First-principles data

Within r2SCAN+rVV10//rev-vdW-DF2, the reaction Mo((CH3)3CN)2(N(CH3)2)2(g) + 4 O2(g) → Mo(s) + 2 CH3C(CH2)CH3(g) + 4 CO2(g) + 7 H2(g) + 2 N2(g) (remark: this method missed its lab check, putting depositions too far uphill) is found to have an electronic reaction energy ΔEr of -11.19 eV, a thermodynamic driving force as ΔG of reaction at 200 °C, each gas at 1 bar of -18.93 eV, a thermodynamic driving force as ΔG of reaction at 300 °C, each gas at 1 bar of -20.22 eV and a thermodynamic driving force as ΔG of reaction at 400 °C, each gas at 1 bar of -21.54 eV.
the reaction Ru(CH3)Cp(CO)2(g) + 3 HCHO(g) → Ru(s) + 3 C2H2(g) + 5 CO(g) + 4 H2(g) was studied in r2SCAN+rVV10//rev-vdW-DF2 (remark: this method missed its lab check, putting depositions too far uphill), where its electronic reaction energy ΔEr equals 10.45 eV, its thermodynamic driving force as ΔG of reaction at 200 °C, each gas at 1 bar equals 4.00 eV, its thermodynamic driving force as ΔG of reaction at 300 °C, each gas at 1 bar equals 2.88 eV and its thermodynamic driving force as ΔG of reaction at 400 °C, each gas at 1 bar equals 1.76 eV.